Calculations on SrLa2Pt (R3m) with r²SCAN yield a net moment of 0.08 μB per atom.
With HSE, we obtain for hexagonal boron nitride a computed band gap of 5.52 eV. As measured, BN (P63/mmc) has a band gap of 6.4 eV (hexagonal, approximate).
Calculations on GaVO3 (Pnma) with r²SCAN+U yield a bulk modulus of 201 GPa.
With r²SCAN+rVV10, we obtain for Rb3ErY2S6 (C2/m) an electron density of states mass of 1.4 m_e, an effective density of conduction states at 300 K of 3.9e+19 per cm³, a distance to the next conduction band of 0.48 eV, a hole mass of 0.93 m_e, a hole density of states mass of 1.8 m_e and an effective density of valence states at 300 K of 6e+19 per cm³.
Calculations on Sr2Ir3CuSb4 (P-4m2) with r²SCAN yield an energy of formation of -0.56 eV per atom.
With r²SCAN, we obtain for HfNb2Ir (F-43m) a mean Bader basin volume (Hf) of 13.4 Å³, a mean Bader basin volume (Nb) of 15.9 Å³ and a mean Bader basin volume (Ir) of 23.9 Å³.
With r²SCAN+rVV10, we obtain for La4AsPTe2 (P2/m) a colour CIELAB (L*) of 58, a colour CIELAB (a*) of -7, a colour CIELAB (b*) of -3 and a colour CIELAB (C*) of 8.
Calculations on YPd2Au (P4/mmm) with r²SCAN yield a reflectance (450 nm) of 55 %, a reflectance (550 nm) of 52 %, a reflectance (633 nm) of 55 % and a reflectance (650 nm) of 57 %.